Simulation summary

With r2SCAN+rVV10, we obtain for the PdCr<sub>4</sub> (101) surface (I4/mmm) an E<sub>vac</sub> − E<sub>F</sub> of 3.9 eV.
Calculations on the (10-10) face of breithauptite (NiSb) (spin polarisation off) with r²SCAN yield an E<sub>vac</sub> − E<sub>F</sub> of 4.7 eV.
Calculations on the NbHf<sub>5</sub>C<sub>6</sub> (131) surface (C2/m) with r²SCAN yield an E<sub>vac</sub> − E<sub>F</sub> of 3.8 eV.
Calculations on the AlMn<sub>3</sub>Ti<sub>2</sub> (0001) surface (P6<sub>3</sub>/mmc) (spin polarisation off) with PBEsol yield an E<sub>vac</sub> − E<sub>F</sub> of 4.0 eV.
Calculations on the LaLiGe (11-20) surface (P6<sub>3</sub>mc) with r²SCAN yield an E<sub>vac</sub> − E<sub>F</sub> of 2.8 eV.
Calculations on the (201) surface of PtGa (P213) with r²SCAN yield an E<sub>vac</sub> − E<sub>F</sub> of 4.8 eV.
Calculations on the Sn<sub>2</sub>Al<sub>3</sub>Nb<sub>15</sub> (01-12) surface (R-3) with r²SCAN yield an E<sub>vac</sub> − E<sub>F</sub> of 3.9 eV.
With PBEsol, we obtain for the (10-1) surface of SrFeAlTiN2 (P21/m) an E<sub>vac</sub> − E<sub>F</sub> of 2.7 eV.
Calculations on the (110) surface of HfOs (Pm-3m) with r²SCAN yield an E<sub>vac</sub> − E<sub>F</sub> of 4.5 eV.
Calculations on the (100) surface of MnCo (Imma) with r²SCAN yield an E<sub>vac</sub> − E<sub>F</sub> of 3.8 eV.
With r²SCAN, we obtain for the (100) surface of SrPdSi (P213) an E<sub>vac</sub> − E<sub>F</sub> of 3.2 eV.
With r²SCAN, we obtain for the B2 GaRu (110) surface (Pm-3m) an E<sub>vac</sub> − E<sub>F</sub> of 4.7 eV.
With r²SCAN, we obtain for the (210) surface of VMo (Pm-3m) an E<sub>vac</sub> − E<sub>F</sub> of 4.1 eV.
With r²SCAN, we obtain for the CrTiAs (10-11) surface (P-62m) an E<sub>vac</sub> − E<sub>F</sub> of 3.6 eV.
Calculations on the NiFe<sub>3</sub> (311) surface (Fm-3m) with r²SCAN yield an E<sub>vac</sub> − E<sub>F</sub> of 4.1 eV.
Calculations on the Ga<sub>2</sub>Ni<sub>4</sub>CoLi (0001) surface (R-3m) with PBEsol yield an E<sub>vac</sub> − E<sub>F</sub> of 3.1 eV.
With r²SCAN, we obtain for the Bi<sub>2</sub>In<sub>3</sub>Li<sub>3</sub> (10-14) surface (R-3m) an E<sub>vac</sub> − E<sub>F</sub> of 3.9 eV.
Calculations on the WZrN<sub>2</sub> (103) surface (Pnma) with r²SCAN yield an E<sub>vac</sub> − E<sub>F</sub> of 3.9 eV.
Calculations on the AlIrHfMg (110) surface (F-43m) with r²SCAN yield an E<sub>vac</sub> − E<sub>F</sub> of 3.9 eV.
With r²SCAN, we obtain for the (110) surface of Hf3Zn2 (I4/mmm) an E<sub>vac</sub> − E<sub>F</sub> of 4.3 eV.
Calculations on the (001) surface of Li4Mn3Ga2Te9 (C2) with r²SCAN yield an E<sub>vac</sub> − E<sub>F</sub> of 4.9 eV.
Calculations on the (310) surface of Mn2CoAl (P42/mnm) with r²SCAN yield an E<sub>vac</sub> − E<sub>F</sub> of 4.1 eV.
With r²SCAN, we obtain for the (112) surface of WMn2B4 (Immm) an E<sub>vac</sub> − E<sub>F</sub> of 4.8 eV.
Calculations on the marcasite CoS<sub>2</sub> (120) surface with r2SCAN+rVV10 yield an E<sub>vac</sub> − E<sub>F</sub> of 5.5 eV.